Simulation summary

Within RPA on r2SCAN's orbitals, an Ti atom inserted into amorphous HfAl₂O₅ (q = +4, cell-to-cell mean) (remark: not checked against measurements; a learned potential made the glass; a lower path may be missing; from 1 of 2 cells) is found to have a change from r2SCAN in the barrier to migrate 10 Å from its lowest site of 0.14 eV.